Computed values

Q: What does RPBE give for the (132) surface of MnCo10Ga4Al5 (I4/m)?
A: The hydrogen adsorption energy calculated with the RPBE functional is -0.67 eV, the nitrogen adsorption energy calculated with the RPBE functional is -0.69 eV and the difference in energy of adsorption (H minus N) at the GGA-RPBE level is 0.01 eV.

Task: estimate the r²SCAN+rVV10 result for Mn3O2(TeO3)2 (C2).
Answer: volume 13.4 Å³ per atom

Q: What does r²SCAN+rVV10 give for neutral V_Se in Sr3LaAsTe2Se (R3m) (at the Se-rich extreme)?
A: The defect formation enthalpy ΔH_f is 5.22 eV.

Q: What does DFT (r2SCAN) give for BaPaTaO6 (P312)?
A: The calculated direct band gap is 3.94 eV.

Q: What does r²SCANh give for Ca23HgSn4O32 (Cmmm)?
A: The total magnetic moment per atom is 0.00 μB per atom.

Q: What does DFT (r2SCAN) give for W2Fe3Si (P63/mmc)?
A: The modulus of elasticity in shear is 136 GPa and the modulus of elasticity in tension is 343 GPa.

Q: What does DFT (r2SCAN) give for CeZr5N8 (Pmn21)?
A: The E_f is -1.76 eV per atom.

Q: What does DFT (r2SCAN) give for a (10-11)-oriented surface of NbP (niobium phosphide) (P63/mmc)?
A: The E_vac − E_F is 3.84 eV.

Task: estimate the DFT (r2SCAN) result for VNi5Ge3 (P63/mcm).
Answer: largest atom-resolved magnetic moment 1.52 Bohr magnetons, spontaneous magnetization 0.00 T, unsigned degree of spin polarisation at E_F 0.00 % and energy of the lowest non-ferromagnetic order relative to the ferromagnetic state -138 meV per magnetic atom

Task: estimate the DFT (r2SCAN) result for Ti7Pt8AlSi8 (F-43m) (face: (2 2 1)).
Answer: area-weighted mean surface energy from the Wulff construction 1.82 J m⁻², flatness of the Wulff construction 1, elongation of the Wulff shape 1, sphericity (Wulff construction) 0.92 and formation energy at a particle size of 5 nm -0.749 eV per atom

Task: estimate the DFT (r2SCAN) result for AgAuSc2O4 (Pmmn).
Answer: bulk modulus 142 GPa

Q: What does r²SCAN+U give for KBaCu3O6 (Immm)?
A: The calculated electronic band gap is 1.19 eV.

Q: What does DFT (r2SCAN) give for Nb15O37 (C2)?
A: The volume is 13.8 Å³ per atom.

Task: estimate the DFT (r2SCAN) result for K4Hf3Ti9N16 (Pm).
Answer: total magnetic moment per atom 0.00 μB per atom

Task: estimate the DFT (r2SCAN) result for LiMgMnIn14As16 (C2).
Answer: calculated electronic band gap 0.00 eV

Q: What does DFT (r2SCAN) give for NaTa6Ga2C5 (P3m1) (remark: the magnetic order is undecided)?
A: The total magnetic moment per atom is 0.02 μB per atom.

Q: What does RPBE give for the Ba20OTe19 (001) surface (P-1)?
A: The RPBE-calculated adsorption energy E_ads for H2O is -0.50 eV.

Task: estimate the DFT (r2SCAN) result for Ta8SeS (Cm).
Answer: area-weighted mean surface energy from the Wulff construction 0.68 J m⁻², area fraction of the dominant facet family in the Wulff shape 77 %, flatness of the Wulff construction 6.02, elongation of the Wulff shape 1.11, sphericity (Wulff construction) 0.54 and formation energy at a particle size of 5 nm -0.141 eV per atom

Task: estimate the hybrid DFT (HSE06) result for Na2MgSiTe4 (I-4).
Answer: total magnetic moment per atom 0.00 μB per atom

Task: estimate the r²SCAN+rVV10 result for the LiLaCu2Se3 (011) surface (Pnma).
Answer: γ_surf 0.64 J m⁻²

Task: estimate the G0W0 from HSE06 result for Ca2Al2Ge2Te (R-3m) (start: HSE06).
Answer: minimum direct energy gap E_g from HSE06-based G₀W₀ 0.84 eV and minimum direct gap minus fundamental gap (G0W0 on HSE06) 0.24 eV

Q: What does hybrid DFT (HSE06) give for YSiBO5 (P3121)?
A: The calculated electronic band gap is 6.74 eV.

Q: What does r²SCAN+rVV10 give for La2Sn (I4/mmm)?
A: The total magnetic moment per atom is 0.00 μB per atom.

Q: What does DFT (r2SCAN) give for Hf3IrPtCuInSnSb (P3m1)?
A: The density ρ is 12.01 g cm⁻³, the energy relative to competing phases is 24 meV/atom and the cohesive energy is 5.66 eV per atom.

Task: estimate the r²SCAN+rVV10 result for Cs3KGe11Si12 (Pm-3n).
Answer: total magnetic moment per atom 0.00 μB per atom

Q: What does DFT (r2SCAN) give for Hf3N4H2 (R-3m)?
A: The total magnetic moment per atom is 0.00 μB per atom.

Q: What does DFT (r2SCAN) give for Nd2CdTe4 (Fd-3m)?
A: The E_f is -1.35 eV per atom.

Task: estimate the hybrid DFT (HSE06) result for CsHf8N10 (R-3m).
Answer: calculated electronic band gap 0.00 eV

Q: What does r²SCAN+rVV10 give for the TlCaF5·H2O (100) surface (Cm) (remark: may be polar)?
A: The γ_surf is 0.52 J m⁻².

Task: estimate the DFT (r2SCAN) result for the (401) surface of Cu2NiSi (Cmce) (no spin).
Answer: γ_surf 1.58 J m⁻²

Task: estimate the DFT (r2SCAN) result for Sr3Hf2Ta2N8 (C2/m).
Answer: modulus of elasticity in shear 117 GPa and modulus of elasticity in tension 285 GPa

Q: What does DFT (r2SCAN) give for Sc4Pt12Be (Im-3m)?
A: The total magnetic moment per atom is 0.00 μB per atom.